First-principles data

Crystal; Symmetry; System; Method; Result
BaTiO3; C2/c; (001) surface, 11.9-Å-thick slab; HSE06; "average nearest-neighbour interatomic distance 1.944 Å; distance between the top and bottom atomic planes of the slab 10.68 Å; smallest interatomic separation 1.729 Å"
LuCuO2; R-3m; (11-20) surface, 3.4-Å-thick slab; HSE06; "average nearest-neighbour interatomic distance 1.878 Å; distance between the top and bottom atomic planes of the slab 1.948 Å; smallest interatomic separation 1.812 Å"
Ni2AuCuSn4; P-3m1; (10-10) surface, 7.0-Å-thick slab; r2SCAN; "average nearest-neighbour interatomic distance 2.544 Å; distance between the top and bottom atomic planes of the slab 5.650 Å; smallest interatomic separation 2.476 Å"
MgZrAg; P4/nmm; (110) surface, 11.6-Å-thick slab; r2SCAN; "average nearest-neighbour interatomic distance 2.845 Å; distance between the top and bottom atomic planes of the slab 9.700 Å; smallest interatomic separation 2.768 Å"
LaAgOSe; P4/nmm; (100) surface, 4.1-Å-thick slab; HSE06; "average nearest-neighbour interatomic distance 2.426 Å; distance between the top and bottom atomic planes of the slab 2.855 Å; smallest interatomic separation 2.219 Å"
NiAu2Zn; P4mm; (110) surface, 4.0 Å film; r2SCAN; "average nearest-neighbour interatomic distance 2.488 Å; distance between the top and bottom atomic planes of the slab 2.476 Å; smallest interatomic separation 2.392 Å"
Sc2FeCo3; P63/mmc; (10-10) surface, 8.4-Å-thick slab; PBEsol; "average nearest-neighbour interatomic distance 2.463 Å; distance between the top and bottom atomic planes of the slab 7.117 Å; smallest interatomic separation 2.319 Å"
Ni2AuSn2Sb2; R-3m; (10-11) surface, 3.7-Å-thick slab; r2SCAN; "average nearest-neighbour interatomic distance 2.550 Å; distance between the top and bottom atomic planes of the slab 2.067 Å; smallest interatomic separation 2.491 Å"
Mg5CdS6; -; (010)-oriented film, around 11 Å thick, {110} surface in the parent cubic setting, substitutional Te on the outermost S sites; PBEsol; "average nearest-neighbour interatomic distance 2.573 Å; vertical height h between the lowest and highest atoms 10.46 Å; nearest-neighbour distance from a substitution site to the rest of the slab 2.774 Å"
LiLa2SbO6; P21/c; (010) surface, 5.7 Å film; HSE06; "average nearest-neighbour interatomic distance 2.005 Å; distance between the top and bottom atomic planes of the slab 5.045 Å; smallest interatomic separation 1.915 Å"
TiCu2; Cmcm; (100) surface, 15.7 Å film; r2SCAN; "average nearest-neighbour interatomic distance 2.558 Å; distance between the top and bottom atomic planes of the slab 14.69 Å; smallest interatomic separation 2.545 Å"
Ti3Te; Pm-3m; (111) surface, 14.1-Å-thick slab; r2SCAN; "average nearest-neighbour interatomic distance 2.820 Å; distance between the top and bottom atomic planes of the slab 12.40 Å; smallest interatomic separation 2.754 Å"
NiCuAl3; R3m; (11-20) surface, 8.3-Å-thick slab; r2SCAN; "average nearest-neighbour interatomic distance 2.439 Å; distance between the top and bottom atomic planes of the slab 6.980 Å; smallest interatomic separation 2.322 Å"
Ca6Mg2N; Fm-3m; (111) surface, 5.9-Å-thick slab; r2SCAN; "average nearest-neighbour interatomic distance 2.667 Å; distance between the top and bottom atomic planes of the slab 2.736 Å; smallest interatomic separation 2.425 Å"
Ta4WRu; P4/mmm; (110) surface, 9.0 Å film; r2SCAN; "average nearest-neighbour interatomic distance 2.683 Å; distance between the top and bottom atomic planes of the slab 6.728 Å; smallest interatomic separation 2.560 Å"
Hf4TiC5; -; (100) film, about 7 Å thick ({310} on the underlying cubic axes), with Ge for the outermost C; PBEsol; "average nearest-neighbour interatomic distance 2.139 Å; vertical height h between the lowest and highest atoms 7.113 Å; nearest-neighbour distance from a substitution site to the rest of the slab 2.030 Å"
MgSc2B6; P6/mmm; (10-10) surface, 14.0 Å film; r2SCAN; "average nearest-neighbour interatomic distance 1.980 Å; distance between the top and bottom atomic planes of the slab 12.66 Å; smallest interatomic separation 1.595 Å"
FeCo2Ni; P4mm; (110) surface, 5.2-Å-thick slab; PBEsol; "average nearest-neighbour interatomic distance 2.412 Å; distance between the top and bottom atomic planes of the slab 3.481 Å; smallest interatomic separation 2.385 Å"
Fe2Ir; C2/m; (001) surface, 5.8 Å film; r2SCAN; "average nearest-neighbour interatomic distance 2.498 Å; distance between the top and bottom atomic planes of the slab 4.354 Å; smallest interatomic separation 2.479 Å"
Sc2PtPd; -; (110)-oriented film, ~9 Å thick, outermost Pd replaced by Li; PBEsol; "average nearest-neighbour interatomic distance 2.720 Å; vertical height h between the lowest and highest atoms 7.193 Å; nearest-neighbour distance from a substitution site to the rest of the slab 2.900 Å"
YbAl2Si2; P-3m1; (11-20) surface, 16.5-Å-thick slab; r2SCAN; "average nearest-neighbour interatomic distance 2.570 Å; distance between the top and bottom atomic planes of the slab 14.77 Å; smallest interatomic separation 2.446 Å"
BaPd2SnSb; P21/m; (010) surface, 7.0-Å-thick slab; r2SCAN; "average nearest-neighbour interatomic distance 2.816 Å; distance between the top and bottom atomic planes of the slab 4.962 Å; smallest interatomic separation 2.586 Å"
CsMgBr3; P63/mmc; (10-10) surface, 13.1-Å-thick slab; HSE06; "average nearest-neighbour interatomic distance 2.882 Å; distance between the top and bottom atomic planes of the slab 10.96 Å; smallest interatomic separation 2.643 Å"
GaAsO4; C2221; (110) surface, 5.0-Å-thick slab; r2SCAN; "average nearest-neighbour interatomic distance 1.715 Å; distance between the top and bottom atomic planes of the slab 2.423 Å; smallest interatomic separation 1.680 Å"